Simulation summary

With optB88-vdW//rev-vdW-DF2, we obtain for the reaction Si(CH3)2(OCH(CH2N(CH3)2)(CH3))* → Si(CH3)(OCH(CH2N(CH3)2)(CH3))* + CH3* on Cu(111) (remark: not checked against measurements) a reaction energy for separately adsorbed reactants and products of 0.85 eV.
With ωB97M-V/SMD//B3LYP-D4, we obtain for the second transition state in the aqueous cleavage of the Ge-Cl bond of Ge(OH)3-Cl by H2O2 (keeping its O-O bond) (3 further explicit waters, etchant at 1 mol/L, associative path; at this point: Ge-Cl breaks) a Ge-Cl WBO (bond to leaving group) of 0.25, a net atomic charge of the germanium centre from intrinsic atomic orbitals of 1.69 e and an IAO-derived partial atomic charge on the Cl being displaced of -0.66 e.
With HSE06 on r²SCAN+rVV10 geometries, we obtain for B-substituted Ga0.75Sc0.25N in the zinc blende structure, with a B cation site fraction of 8.33% (cell and ions relaxed to zero stress, single Ga32Sc12B4N48 SQS cell) (remark: not checked against measurements) an energy referenced to the wurtzite polymorph of 55.7 meV per formula unit.
With r²SCAN+rVV10, we obtain for the reaction Si-O + NH3 → Si-NH2 + H-O of one molecule with one Si-O bond in borophosphosilicate glass with three B and two P to 14 Si (modelled as Si28B6P4O75) (at one 1.64 Å bond picked as typical, with the attacked Si bonded to 4 O, and the leaving O to 2 Si at an angle of 128° to the bond, in the product) (remark: the glass is a bond-switching model) a Bader charge on the attacked Si atom of 3.23 e, a leaving O Bader charge of -1.47 e, a Bader effective charge of the N atom originating from the molecule of -1.68 e and a transferred-H Bader charge of 0.66 e.
Calculations on P-substituted 3C-SiC (F-43m) at a doping level of 3.0×10²¹ atoms/cm³ (6.25% of C lattice positions) (periodic charge-neutral doping, pristine r2SCAN lattice constants, SOC not included) with HSE06 on r²SCAN geometries (remark: not checked against measurements) yield a number of free electrons per dopant atom of 1 and a calculated energy gap of the pure host crystal of 2.223 eV.
Calculations on an O atom (bonded to 3 Ga; 2.69 Å from the defect) at an O vacancy (charge +2; the missing O was bonded to 2 Ga and 1 Zn; nearest metals Zn at 2.6 Å, Ga at 2.9 Å, Ga at 3.0 Å, Ga at 3.1 Å and Ga at 3.2 Å) in amorphous ternary oxide containing gallium and zinc in a mole ratio of 2 to 1 with r2SCAN (remark: not checked against measurements; a learned potential made the glass; without the cell's charged background, about 0.2 eV higher per unit of positive charge; with the core hole its sign may differ) yield an initial-state contribution to the O 1s binding energy shift from the average over O atoms in the defect-free film of 0.23 eV and an initial-state O 1s core-level shift (CLS) from the same atom's binding energy in the pristine structure of 0.16 eV.
With RPBE//rev-vdW-DF2, we obtain for the decomposition of chemisorbed or physisorbed Al(CH3)2ClF to surface-bound Al(CH3)2F and Cl on Al/Rh-terminated RhAl(110) an activation barrier relative to the adsorbed reactant of 0.41 eV.
Calculations on a Zn atom (neighbours O at 1.86, 1.87 and 1.92 Å; nearest metal Zn at 3.08 Å; 2.21 Å from the defect) at an O vacancy (charge +2; the missing O was bonded to 1 In, 1 Ga and 1 Zn; nearest metals In at 2.1 Å, Zn at 2.2 Å, Ga at 2.4 Å, Zn at 2.9 Å and Zn at 3.0 Å) in InGaZnO4 (amorphous) with HSE06 ΔSCF on r²SCAN geometries (remark: not checked against measurements; a learned potential made the glass; without the cell's charged background, about 0.2 eV higher per unit of positive charge) yield a Zn 2p core-level binding energy shift relative to the Zn average in the defect-free film of 0.57 eV.
Calculations on an Al atom (bonded to 4 O at 1.77 to 1.82 Å; 4.6 Å into the amorphous Al2O3 from the interface) in a stack of amorphous ZrO2 on amorphous Al2O3 with HSE06 ΔSCF (remark: atoms' shifts narrowly missed their lab check; one small model of the interface; the frozen core made Al's shifts 12% off in test molecules) yield an Al 2p core-electron binding energy shift (ΔCEBE), with the a-Al2O3 interior average set to zero of 0.29 eV.
With PBEsol on HSE06 geometries, we obtain for nickel on the hafnium site (Ni_Hf) in monoclinic HfO2 (charge 0, spin 1, about C1 symmetry, nucleus: Ni with 6 O at 1.86 to 2.18 Å, part of the defect and with the most spin) (remark: transition-metal guests' couplings missed their lab check; the ground state is unsure; not a gapped ground state in this method; much of the isotropic part may be the PAW potential's error; the orbital term is left out, and may be large) an isotropic ⁶¹Ni hyperfine interaction of 27.7 MHz.
Calculations on a single vacancy (V_C) in cubic C (Fd-3m) (spin-polarized, total moment 2 μB at charge state 0 and 3 μB at charge state -1, not the lowest-energy structure but a metastable one at charge state 0) with DD-r²SCAN (remark: such values missed their lab check) yield a free-to-bound emission linewidth at 0 K (electron capture in charge state 0) of 0.21 eV and a 0 K emission peak width (FWHM) for capture of a VBM hole by the -1 charge state of 0.23 eV.
With rev-vdW-DF2, we obtain for an ordered monolayer of the amine C8H19N (R-NH2 → RNH2*, R = octyl) on pristine Cu2O(111) (grafting density 3.23 molecules/nm², 1 per simulation cell) (remark: not checked against measurements; a non-stoichiometric surface may be more stable; includes a rearrangement of the surface) a SAM formation energy per molecule vs the unfunctionalized surface and gas-phase precursor (negative if exothermic) of -2.23 eV and a SAM formation energy per area vs the unfunctionalized surface and gas-phase precursor (favorable when negative) of -7.2 eV/nm².
Calculations on a C atom (in a molecule with no bond to the surface; bonded to H, C and N; 1.4 Å below the adsorbate-free surface's top heavy atom) of intact adsorbed imidazole on amorphous SiO2 with 4.1 Si-CH3 per nm² (coverage 0.69 per nm²) with r²SCAN ΔSCF on r²SCAN+rVV10 geometries (remark: not checked against measurements; one small patch, and a learned potential made the glass) yield a core-level C 1s binding-energy shift (relative to C bonded to H, C and N in gaseous imidazole, 1.37 and 1.37 Å from its heavy neighbours) of -1.41 eV, an initial-state part of the C 1s shift (relative to C bonded to H, C and N in gaseous imidazole, 1.37 and 1.37 Å from its heavy neighbours) of -0.45 eV and a final-state (screening) part of the C 1s shift (relative to C bonded to H, C and N in gaseous imidazole, 1.37 and 1.37 Å from its heavy neighbours) of -0.96 eV.
Calculations on the F_O defect in a-In-Ga-Zn-O with a cation ratio of In:Ga:Zn = 1:4:1 (O site, pre-defect bonds 1.81/1.91 Å to Ga and 2.12 Å to In, E_F = E_C, vs. ½F2 and ½O2) with HSE06 (relaxed in HSE06) (remark: a learned potential made the glass; not checked against measurements; one site in one model) yield a ΔE_f (charge +1) of -0.85 eV and a ΔE_f (charge -1) of 0.73 eV.
With r²SCAN with spin–orbit coupling, we obtain for delta-YH2 (structure optimized with r2SCAN) a ρ₀λ figure of merit in the constant-mean-free-path approximation of 15.1 ×10⁻¹⁶ Ω m².
With r²SCAN-D4//ωB97X-D3(BJ), we obtain for the gas-phase dissociation Ta(SiMe3)Cl4 → Ta(SiMe3)Cl3 + Cl (remark: not checked against measurements) a BDE at 0 K of 4.02 eV.